Computed values

According to r2SCAN shifted to the HSE06 gap + SOC, Hf<sub>2</sub>Pt<sub>2</sub>GaBi (No. 122) has an ordinary refractive index at 589 nm of 5.20 and a refractive index at 589 nm for light polarized along c of 5.29.
According to r2SCAN, K<sub>2</sub>Ga<sub>2</sub>O(BO<sub>3</sub>)<sub>2</sub> (No. 150) has a CBM effective mass of 0.52 m0.
At the r2SCAN+rVV10 level, V2Se9 (C2/c) shows a modulus of rigidity of 8.3 GPa, a Young's modulus of 21.9 GPa, a Poisson's ratio ν of 0.32, a crystal density of 4.98 g/cc, a bulk modulus (K) of 17.6 GPa and a universal anisotropy index A^U of 8.2.
According to r2SCAN, Rh<sub>2</sub>PdSb (No. 123) has a Fermi-level density of states of 0.81 per eV per atom.
According to r2SCAN+rVV10, C<sub>10</sub>H<sub>10</sub>N<sub>6</sub> (No. 2) has a carbon 2p occupation number per atom of 2.8, an occupied C 2p band center relative to the valence band maximum of -4.49 eV, a hydrogen 1s occupation number per atom of 0.7, an occupied H 1s band center relative to the valence band maximum of -6.05 eV, a nitrogen 2p occupation number per atom of 3.2 and an occupied N 2p band center relative to the valence band maximum of -4.16 eV.
According to r2SCAN, NiAu<sub>3</sub>As<sub>8</sub> (No. 148) has a stiffness coefficient c<sub>11</sub> of 170 GPa, a stiffness coefficient c<sub>12</sub> of 73.2 GPa, a stiffness coefficient c<sub>13</sub> of 81.5 GPa, a stiffness coefficient c<sub>33</sub> of 153 GPa, a stiffness coefficient c<sub>44</sub> of 55.8 GPa and a stiffness coefficient c<sub>14</sub> of 13.2 GPa.
According to r2SCAN, BaAu<sub>2</sub>Zn<sub>5</sub> (No. 71) has a stiffness coefficient c<sub>11</sub> of 80.0 GPa, a stiffness coefficient c<sub>12</sub> of 52.6 GPa, a stiffness coefficient c<sub>13</sub> of 54.9 GPa, a stiffness coefficient c<sub>22</sub> of 105 GPa, a stiffness coefficient c<sub>23</sub> of 46.5 GPa and a stiffness coefficient c<sub>33</sub> of 97.8 GPa.
At the r2SCAN level, Sc<sub>4</sub>Ni<sub>3</sub> (No. 12) shows a scandium 3d occupation number per atom of 1.9, a mean energy of the filled scandium 3d states measured from the Fermi level of -1.78 eV, a nickel 3d occupation number per atom of 8.9 and a mean energy of the filled nickel 3d states measured from the Fermi level of -2.20 eV.
According to r2SCAN, Ca<sub>5</sub>Ir<sub>19</sub>P<sub>12</sub> (No. 189) has a mean interband ε″ (800–2500 nm) of 30.
According to r2SCAN, Fe<sub>2</sub>Ni<sub>5</sub>Ga (No. 69) has a principal component of the electric field gradient at the iron site of -2.69 ×10²¹ V/m², an asymmetry parameter of the electric field gradient at Fe of 0.79, a principal component of the electric field gradient at the gallium site of 0.54 ×10²¹ V/m², an asymmetry parameter of the electric field gradient at Ga of 0.22, an absolute value of the nuclear quadrupole coupling constant of gallium of 2.22 MHz and a frequency of the uppermost Ga NQR line of 1.12 MHz.
According to r2SCAN, La<sub>2</sub>FeAl<sub>4</sub>Ge<sub>2</sub> (No. 139) has a bare plasma frequency ω<sub>pl</sub> of 2.22 eV, an RMS Fermi velocity of 3.75 ×10⁵ m/s, a ρ·λ of 40.9 ×10⁻¹⁶ Ω m², a lowest free-carrier plasma energy of 1.52 eV, a maximum plasma frequency of 2.50 eV and a ρλ product along the best axis of 33.8 ×10⁻¹⁶ Ω m².
At the r2SCAN+rVV10 level, SrAl2Sb2 (R-3m) shows an absolute value of the nuclear quadrupole coupling constant of aluminum of 9.65 MHz, a frequency of the uppermost Al NQR line of 2.90 MHz, a principal component of the electric field gradient at the antimony site of -10.1 ×10²¹ V/m², an asymmetry parameter of the electric field gradient at Sb of 0.00, an absolute value of the nuclear quadrupole coupling constant of antimony of 132 MHz and a frequency of the uppermost Sb NQR line of 39.6 MHz.
According to r2SCAN+rVV10, InZr<sub>3</sub>Te<sub>6</sub> (No. 11) has an In 5s PDOS at E<sub>F</sub> (states/eV/In atom) of 0.019, an In 5p PDOS at E<sub>F</sub> (states/eV/In atom) of 0.072, a Zr 4d PDOS at E<sub>F</sub> (states/eV/Zr atom) of 0.65, a Te 5s PDOS at E<sub>F</sub> (states/eV/Te atom) of 0.004 and a Te 5p PDOS at E<sub>F</sub> (states/eV/Te atom) of 0.092.
According to r2SCAN, Y2CrB6 (Pbam) has an yttrium 4d occupation number per atom of 2.0, a mean energy of the filled yttrium 4d states measured from the Fermi level of -3.44 eV, a chromium 3d occupation number per atom of 4.9, a mean energy of the filled chromium 3d states measured from the Fermi level of -2.15 eV, a boron 2p occupation number per atom of 2.5 and a mean energy of the filled boron 2p states measured from the Fermi level of -3.72 eV.
At the r2SCAN level, Y<sub>2</sub>Rh<sub>5</sub>Zn<sub>2</sub>Sn (No. 127) shows a formation energy of -0.7 eV atom⁻¹.
At the r2SCAN+rVV10 level, La<sub>5</sub>AsTe<sub>5</sub> (No. 12) shows a resistivity–mean free path product along the worst axis of 40.6 ×10⁻¹⁶ Ω m².